r2SCAN on HSE06 geometries predicts that the W-H pair (W_Hf–H_i) in monoclinic HfO2 (charge -1, spin 1, about C1 symmetry) has a net spin on all the H atoms of 0.08 electrons, a net spin on all the Hf atoms of 0.09 electrons, a net spin on all the O atoms of 0.41 electrons and a net spin on all the W atoms of 1.43 electrons. DD-PBE0 on HSE06 geometries gives the Ta-H pair (Ta_Zr–H_i) in monoclinic ZrO2 (P21/c, monoclinic) (charge +1, spin 1/2, about C1 symmetry) (remark: this charge is never the stable one) a net spin on all the H atoms of 0.02 electrons, a net spin on all the O atoms of 0.24 electrons, a net spin on all the Ta atoms of 0.65 electrons and a net spin on all the Zr atoms of 0.09 electrons. HSE06 predicts that W on Hf's site next to interstitial H in HfZrO4 (Pc) (polar orthorhombic phase, Hf and Zr in alternate (001) planes, charge -1, spin 1, about C1 symmetry) has a net spin on all the H atoms of 0.07 electrons, a net spin on all the Hf atoms of 0.02 electrons, a net spin on all the O atoms of 0.39 electrons, a net spin on all the W atoms of 1.46 electrons and a net spin on all the Zr atoms of 0.06 electrons. DD-PBE0 on HSE06 geometries predicts that the N-H pair (N_O–H_i) in cubic Y2O3 (Ia-3, cubic) (charge +1, spin 1/2, about C1 symmetry) (remark: this charge is never the stable one) has a net spin on all the H atoms of 0.05 electrons, a net spin on all the N atoms of 0.74 electrons, a net spin on all the O atoms of 0.18 electrons and a net spin on all the Y atoms of 0.03 electrons.